{"formula": "solid Y(hmds)(C10H9)2 (C10H9 has SMILES Cc1cc2cccc[c-]2c1)", "case": "molecular solid, P21/c, 4 f.u. per primitive cell, assumed isostructural with the gadolinium analogue", "xc": "r2SCAN+rVV10//rev-vdW-DF2", "remark": "the same calculation in rev-vdW-DF2 missed its lab check on differences between like compounds", "static sublimation energy (no vibrations) [kJ/mol]": 151.5, "sublimation enthalpy at 298 K (estimated as the static energy minus 2RT) [kJ/mol]": 146.6}
{"formula": "solid Dy(C17H29)2(BH4) (C17H29 has SMILES CC(C)(C)c1cc(C(C)(C)C)[c-](C(C)(C)C)c1)", "case": "crystalline molecular solid, C2/c symmetry, primitive-cell Z = 2", "xc": "r2SCAN+rVV10//rev-vdW-DF2", "remark": "the same calculation in rev-vdW-DF2 missed its lab check on differences between like compounds", "static sublimation energy (no vibrations) [kJ/mol]": 165.5, "sublimation enthalpy at 298 K (estimated as the static energy minus 2RT) [kJ/mol]": 160.6}
{"formula": "solid Bi(C15H39N4Si3) (C15H39N4Si3 has SMILES C[Si](C)(C)[N-]CCN(CC[N-][Si](C)(C)C)CC[N-][Si](C)(C)C)", "case": "crystalline molecular solid, R-3 symmetry, primitive-cell Z = 2", "xc": "PBE0-D4//rev-vdW-DF2", "remark": "the same calculation in rev-vdW-DF2 missed its lab check on differences between like compounds", "static sublimation energy (no vibrations) [kJ/mol]": 124.2, "sublimation enthalpy at 298 K [kJ/mol]": 120.4, "D4 dispersion part of the static sublimation energy [kJ/mol]": 149.0}
{"formula": "solid Fe(C5H4tBu)(P5)", "case": "molecular crystal, space group Pnma, 12 formula units per primitive cell", "xc": "r2SCAN+rVV10//rev-vdW-DF2", "remark": "the same calculation in rev-vdW-DF2 missed its lab check on differences between like compounds", "static sublimation energy (no vibrations) [kJ/mol]": 114.2, "sublimation enthalpy at 298 K (estimated as the static energy minus 2RT) [kJ/mol]": 109.2}
{"formula": "solid Mn(C13H23)2 (C13H23 has SMILES C=C(C=C([CH2-])C(C)(C)C)C(C)(C)C)", "case": "molecular crystal, space group C2/c, 4 formula units per primitive cell", "xc": "r2SCAN-D4//rev-vdW-DF2", "remark": "the same calculation in rev-vdW-DF2 missed its lab check on differences between like compounds", "static sublimation energy (no vibrations) [kJ/mol]": 124.8, "sublimation enthalpy at 298 K (estimated as the static energy minus 2RT) [kJ/mol]": 119.9, "D4 dispersion part of the static sublimation energy [kJ/mol]": 90.1}
{"formula": "solid Tl(diglyme)(hfac)", "case": "molecular crystal, space group Pnma, 4 formula units per primitive cell", "xc": "rev-vdW-DF2", "remark": "this method missed its lab check on differences between like compounds; this functional's sublimation energies depend on the pseudopotentials", "static sublimation energy (no vibrations) [kJ/mol]": 124.6, "sublimation enthalpy at 298 K [kJ/mol]": 120.0, "energy to separate the crystal into unrelaxed molecules [kJ/mol]": 147.3, "energy change of a free molecule on relaxing from its shape in the crystal [kJ/mol]": -22.7}
{"formula": "solid Mn(C12H28NP2S2)2 (C12H28NP2S2 has SMILES CC(C)P(=S)(N=P([S-])(C(C)C)C(C)C)C(C)C)", "case": "crystalline molecular solid, P-1 symmetry, primitive-cell Z = 2", "xc": "PBE0-D4//rev-vdW-DF2", "remark": "the same calculation in rev-vdW-DF2 missed its lab check on differences between like compounds", "static sublimation energy (no vibrations) [kJ/mol]": 179.7, "sublimation enthalpy at 298 K (estimated as the static energy minus 2RT) [kJ/mol]": 174.7, "D4 dispersion part of the static sublimation energy [kJ/mol]": 201.8}
{"formula": "solid Fe(C7H9O)(C5H5) (C7H9O has SMILES CC(O)c1cc[cH-]c1)", "case": "crystalline molecular solid, I41cd symmetry, primitive-cell Z = 8", "xc": "r2SCAN-D4//rev-vdW-DF2", "remark": "the same calculation in rev-vdW-DF2 missed its lab check on differences between like compounds", "static sublimation energy (no vibrations) [kJ/mol]": 103.3, "sublimation enthalpy at 298 K (estimated as the static energy minus 2RT) [kJ/mol]": 98.3, "D4 dispersion part of the static sublimation energy [kJ/mol]": 53.7}
{"formula": "solid Y(C11H24N3)(C5H5)2 (C11H24N3 has SMILES CC(C)[N-]C(=NC(C)(C)C)NC(C)C)", "case": "molecular crystal, space group Pbca, 8 formula units per primitive cell, hypothetical packing copied from the Er analogue", "xc": "r2SCAN-D4//rev-vdW-DF2", "remark": "the same calculation in rev-vdW-DF2 missed its lab check on differences between like compounds", "static sublimation energy (no vibrations) [kJ/mol]": 119.7, "sublimation enthalpy at 298 K (estimated as the static energy minus 2RT) [kJ/mol]": 114.8, "D4 dispersion part of the static sublimation energy [kJ/mol]": 79.0}
{"formula": "solid Sr(C12H26O6)(hfac)2 (C12H26O6 has SMILES COCCOCCOCCOCCOCCOC)", "case": "molecular crystal, space group C2/c, 4 formula units per primitive cell, hypothetical packing copied from the Ba analogue", "xc": "rev-vdW-DF2", "remark": "this method missed its lab check on differences between like compounds; this functional's sublimation energies depend on the pseudopotentials", "static sublimation energy (no vibrations) [kJ/mol]": 150.5, "sublimation enthalpy at 298 K (estimated as the static energy minus 2RT) [kJ/mol]": 145.5, "energy to separate the crystal into unrelaxed molecules [kJ/mol]": 165.5, "energy change of a free molecule on relaxing from its shape in the crystal [kJ/mol]": -15.0}
{"formula": "sublimation Hf2(thd)2(OiPr)6(s) → Hf2(thd)2(OiPr)6(g)", "case": "molecular crystal, space group P-1, 1 formula unit per primitive cell, one ordered component of a disordered crystal", "xc": "rev-vdW-DF2", "remark": "this method missed its lab check on differences between like compounds; this functional's sublimation energies depend on the pseudopotentials", "static sublimation energy (no vibrations) [kJ/mol]": 198.4, "sublimation enthalpy at 298 K [kJ/mol]": 196.7, "energy to separate the crystal into unrelaxed molecules [kJ/mol]": 209.0, "energy change of a free molecule on relaxing from its shape in the crystal [kJ/mol]": -10.7}
{"formula": "solid Rh(C9H15O2)3 (C9H15O2 has SMILES CCCCC(C(C)=O)=C(C)[O-])", "case": "molecular solid, P-1, 2 f.u. per primitive cell, assumed isostructural with the cobalt analogue", "xc": "r2SCAN-D4//rev-vdW-DF2", "remark": "the same calculation in rev-vdW-DF2 missed its lab check on differences between like compounds", "static sublimation energy (no vibrations) [kJ/mol]": 183.8, "sublimation enthalpy at 298 K (estimated as the static energy minus 2RT) [kJ/mol]": 178.8, "D4 dispersion part of the static sublimation energy [kJ/mol]": 123.5}
{"formula": "sublimation 1/2 Zr2(C8H20N2Si)4(s) → ZrC16H40N4Si2(g) (C8H20N2Si has SMILES CC(C)[N-][Si](C)(C)[N-]C(C)C)", "case": "crystalline molecular solid, P21/c symmetry, primitive-cell Z = 4", "xc": "rev-vdW-DF2", "remark": "this method missed its lab check on differences between like compounds; this functional's sublimation energies depend on the pseudopotentials", "static sublimation energy (no vibrations) [kJ/mol]": 180.7, "sublimation enthalpy at 298 K (estimated as the static energy minus 2RT) [kJ/mol]": 175.7}
{"formula": "solid W(C11H19N2)2(NtBu)O (C11H19N2 has SMILES CC(C)(C)c1cc(C(C)(C)C)[n-]n1)", "case": "molecular solid, P-1, 2 f.u. per primitive cell, assumed isostructural with the molybdenum analogue", "xc": "rev-vdW-DF2", "remark": "this method missed its lab check on differences between like compounds; this functional's sublimation energies depend on the pseudopotentials", "static sublimation energy (no vibrations) [kJ/mol]": 160.5, "sublimation enthalpy at 298 K (estimated as the static energy minus 2RT) [kJ/mol]": 155.5, "energy to separate the crystal into unrelaxed molecules [kJ/mol]": 173.4, "energy change of a free molecule on relaxing from its shape in the crystal [kJ/mol]": -12.9}
{"formula": "solid W(C9H14Si)2 (C9H14Si has SMILES C[Si](C)(C)c1ccccc1)", "case": "molecular crystal, space group P212121, Z = 4 per primitive cell, hypothetical packing taken from the Cr analogue", "xc": "PBE0-D4//rev-vdW-DF2", "remark": "the same calculation in rev-vdW-DF2 missed its lab check on differences between like compounds", "static sublimation energy (no vibrations) [kJ/mol]": 114.9, "sublimation enthalpy at 298 K (estimated as the static energy minus 2RT) [kJ/mol]": 110.0, "D4 dispersion part of the static sublimation energy [kJ/mol]": 133.7}
{"formula": "solid Sm(hfac)3(C3H4N2)2 (C3H4N2 has SMILES c1cn[nH]c1)", "case": "crystalline molecular solid, P21/c symmetry, primitive-cell Z = 4", "xc": "rev-vdW-DF2", "remark": "this method missed its lab check on differences between like compounds; this functional's sublimation energies depend on the pseudopotentials", "static sublimation energy (no vibrations) [kJ/mol]": 148.2, "sublimation enthalpy at 298 K (estimated as the static energy minus 2RT) [kJ/mol]": 143.2, "energy to separate the crystal into unrelaxed molecules [kJ/mol]": 165.4, "energy change of a free molecule on relaxing from its shape in the crystal [kJ/mol]": -17.2}
{"formula": "BNH3F3(cr)", "case": "crystalline molecular solid, Pbca phase, Z = 8 per primitive cell", "xc": "r2SCAN-D4//rev-vdW-DF2", "remark": "the same calculation in rev-vdW-DF2 missed its lab check on differences between like compounds; the molecule's bonding changes as it leaves the crystal", "static sublimation energy (no vibrations) [kJ/mol]": 124.7, "sublimation enthalpy at 298 K [kJ/mol]": 118.7, "D4 dispersion part of the static sublimation energy [kJ/mol]": 16.7}
{"formula": "sublimation 1/2 Ca2(iPr-guan)4(s) → CaC18H40N6(g)", "case": "molecular solid, P-1, 2 f.u. per primitive cell, assumed isostructural with the strontium analogue", "xc": "rev-vdW-DF2", "remark": "this method missed its lab check on differences between like compounds; this functional's sublimation energies depend on the pseudopotentials", "static sublimation energy (no vibrations) [kJ/mol]": 186.3, "sublimation enthalpy at 298 K (estimated as the static energy minus 2RT) [kJ/mol]": 181.3}
{"formula": "solid La(thd)3(C7H10N2) (C7H10N2 has SMILES CN(C)c1ccncc1)", "case": "molecular crystal, space group P21, 2 formula units per primitive cell, hypothetical packing copied from the Sm analogue", "xc": "r2SCAN-D4//rev-vdW-DF2", "remark": "the same calculation in rev-vdW-DF2 missed its lab check on differences between like compounds", "static sublimation energy (no vibrations) [kJ/mol]": 194.0, "sublimation enthalpy at 298 K (estimated as the static energy minus 2RT) [kJ/mol]": 189.0, "D4 dispersion part of the static sublimation energy [kJ/mol]": 145.4}
{"formula": "solid Fe(C20H28) (C20H28 has SMILES CC(C)(C)C([c-]1cccc1)C([c-]1cccc1)C(C)(C)C)", "case": "crystalline molecular solid, Pbca phase, Z = 8 per primitive cell", "xc": "rev-vdW-DF2", "remark": "this method missed its lab check on differences between like compounds; this functional's sublimation energies depend on the pseudopotentials", "static sublimation energy (no vibrations) [kJ/mol]": 123.9, "sublimation enthalpy at 298 K (estimated as the static energy minus 2RT) [kJ/mol]": 119.0, "energy to separate the crystal into unrelaxed molecules [kJ/mol]": 125.8, "energy change of a free molecule on relaxing from its shape in the crystal [kJ/mol]": -1.8}
{"formula": "solid Zr(C11H20N3)(iPr-guan)(NMe2)2 (C11H20N3 has SMILES CC(C)(C)n1ccn(C(C)(C)C)c1=[N-])", "case": "molecular crystal, space group P212121, 4 formula units per primitive cell, hypothetical packing copied from the Ti analogue", "xc": "rev-vdW-DF2", "remark": "this method missed its lab check on differences between like compounds; this functional's sublimation energies depend on the pseudopotentials", "static sublimation energy (no vibrations) [kJ/mol]": 148.5, "sublimation enthalpy at 298 K (estimated as the static energy minus 2RT) [kJ/mol]": 143.5, "energy to separate the crystal into unrelaxed molecules [kJ/mol]": 155.6, "energy change of a free molecule on relaxing from its shape in the crystal [kJ/mol]": -7.2}
{"formula": "solid Dy(C5Me5)2(allyl)", "case": "crystalline molecular solid, I-4 symmetry, primitive-cell Z = 4", "xc": "rev-vdW-DF2", "remark": "this method missed its lab check on differences between like compounds; this functional's sublimation energies depend on the pseudopotentials", "static sublimation energy (no vibrations) [kJ/mol]": 129.2, "sublimation enthalpy at 298 K (estimated as the static energy minus 2RT) [kJ/mol]": 124.3, "energy to separate the crystal into unrelaxed molecules [kJ/mol]": 133.1, "energy change of a free molecule on relaxing from its shape in the crystal [kJ/mol]": -3.9}
{"formula": "solid C6H17BClN (SMILES CC[N+]([BH2-]Cl)(CC)CC)", "case": "molecular crystal, space group P21, 2 formula units per primitive cell", "xc": "r2SCAN-D4//rev-vdW-DF2", "remark": "the same calculation in rev-vdW-DF2 missed its lab check on differences between like compounds", "static sublimation energy (no vibrations) [kJ/mol]": 93.2, "sublimation enthalpy at 298 K [kJ/mol]": 88.2, "D4 dispersion part of the static sublimation energy [kJ/mol]": 44.1}
{"formula": "the sublimation 1/2 Zr2(C7H17N2O)2(OEt)6(s) → ZrC13H32N2O4(g) (C7H17N2O has SMILES CN(C)CC([O-])CN(C)C)", "case": "molecular crystal, space group P-1, 2 formula units per primitive cell, hypothetical packing copied from the Ti analogue, an ordered model of a disordered crystal", "xc": "r2SCAN-D4//rev-vdW-DF2", "remark": "the same calculation in rev-vdW-DF2 missed its lab check on differences between like compounds", "static sublimation energy (no vibrations) [kJ/mol]": 162.6, "sublimation enthalpy at 298 K (estimated as the static energy minus 2RT) [kJ/mol]": 157.7}
{"formula": "solid Hf(iPr-amd)2Cl2", "case": "molecular solid, P21/c, 8 f.u. per primitive cell, assumed isostructural with the zirconium analogue", "xc": "PBE0-D4//rev-vdW-DF2", "remark": "the same calculation in rev-vdW-DF2 missed its lab check on differences between like compounds", "static sublimation energy (no vibrations) [kJ/mol]": 115.1, "sublimation enthalpy at 298 K (estimated as the static energy minus 2RT) [kJ/mol]": 110.1, "D4 dispersion part of the static sublimation energy [kJ/mol]": 126.2}
{"formula": "sublimation Ga2(tBu)4(CH5N2)2(s) → Ga2(tBu)4(CH5N2)2(g) (CH5N2 has SMILES C[N-]N)", "case": "ordered P21/c representation of a disordered molecular crystal, 2-formula-unit primitive cell, hypothetically packed as in the analogous Al compound", "xc": "PBE0-D4//rev-vdW-DF2", "remark": "the same calculation in rev-vdW-DF2 missed its lab check on differences between like compounds", "static sublimation energy (no vibrations) [kJ/mol]": 107.4, "sublimation enthalpy at 298 K [kJ/mol]": 105.0, "D4 dispersion part of the static sublimation energy [kJ/mol]": 127.8}
{"formula": "solid Sc(C8H13O3)3 (C8H13O3 has SMILES CC([O-])=CC(=O)OC(C)(C)C)", "case": "molecular solid, P21/c, 4 f.u. per primitive cell, assumed isostructural with the iron analogue", "xc": "PBE0-D4//rev-vdW-DF2", "remark": "the same calculation in rev-vdW-DF2 missed its lab check on differences between like compounds", "static sublimation energy (no vibrations) [kJ/mol]": 136.7, "sublimation enthalpy at 298 K (estimated as the static energy minus 2RT) [kJ/mol]": 131.7, "D4 dispersion part of the static sublimation energy [kJ/mol]": 168.1}
{"formula": "the sublimation Hf2(C7H17N2O)2(OiPr)6(s) → Hf2(C7H17N2O)2(OiPr)6(g) (C7H17N2O has SMILES CN(C)CC([O-])CN(C)C)", "case": "molecular crystal, space group C2/c, 4 formula units per primitive cell, hypothetical packing copied from the Zr analogue, an ordered model of a disordered crystal", "xc": "rev-vdW-DF2", "remark": "this method missed its lab check on differences between like compounds; this functional's sublimation energies depend on the pseudopotentials", "static sublimation energy (no vibrations) [kJ/mol]": 188.8, "sublimation enthalpy at 298 K (estimated as the static energy minus 2RT) [kJ/mol]": 183.8, "energy to separate the crystal into unrelaxed molecules [kJ/mol]": 195.7, "energy change of a free molecule on relaxing from its shape in the crystal [kJ/mol]": -7.0}
{"formula": "solid In2(C8H5F3NO)2(OtBu)4 (C8H5F3NO has SMILES [O-]C(=Cc1ccccn1)C(F)(F)F)", "case": "molecular crystal, space group P21/c, 4 formula units per primitive cell, hypothetical packing copied from the Al analogue", "xc": "PBE0-D4//rev-vdW-DF2", "remark": "the same calculation in rev-vdW-DF2 missed its lab check on differences between like compounds", "static sublimation energy (no vibrations) [kJ/mol]": 143.0, "sublimation enthalpy at 298 K (estimated as the static energy minus 2RT) [kJ/mol]": 138.1, "D4 dispersion part of the static sublimation energy [kJ/mol]": 160.4}
{"formula": "solid Fe(C15H19O)(C5H5) (C15H19O has SMILES c1c[cH-]c(OC2C3CC4CC(C3)CC2C4)c1)", "case": "crystalline molecular solid, P21/c symmetry, primitive-cell Z = 4", "xc": "PBE0-D4//rev-vdW-DF2", "remark": "the same calculation in rev-vdW-DF2 missed its lab check on differences between like compounds", "static sublimation energy (no vibrations) [kJ/mol]": 113.4, "sublimation enthalpy at 298 K (estimated as the static energy minus 2RT) [kJ/mol]": 108.5, "D4 dispersion part of the static sublimation energy [kJ/mol]": 129.3}
{"formula": "sublimation Ti2(C8H13O3)2(OiPr)6(s) → Ti2(C8H13O3)2(OiPr)6(g) (C8H13O3 has SMILES CC([O-])=CC(=O)OC(C)(C)C)", "case": "molecular solid, P-1, 2 f.u. per primitive cell, assumed isostructural with the zirconium analogue", "xc": "rev-vdW-DF2", "remark": "this method missed its lab check on differences between like compounds; this functional's sublimation energies depend on the pseudopotentials", "static sublimation energy (no vibrations) [kJ/mol]": 166.2, "sublimation enthalpy at 298 K (estimated as the static energy minus 2RT) [kJ/mol]": 161.2, "energy to separate the crystal into unrelaxed molecules [kJ/mol]": 188.3, "energy change of a free molecule on relaxing from its shape in the crystal [kJ/mol]": -22.1}
{"formula": "solid Al(C9H15O2)3 (C9H15O2 has SMILES CCCCC(C(C)=O)=C(C)[O-])", "case": "molecular solid, P-1, 2 f.u. per primitive cell, assumed isostructural with the cobalt analogue", "xc": "PBE0-D4//rev-vdW-DF2", "remark": "the same calculation in rev-vdW-DF2 missed its lab check on differences between like compounds", "static sublimation energy (no vibrations) [kJ/mol]": 167.0, "sublimation enthalpy at 298 K (estimated as the static energy minus 2RT) [kJ/mol]": 162.0, "D4 dispersion part of the static sublimation energy [kJ/mol]": 181.1}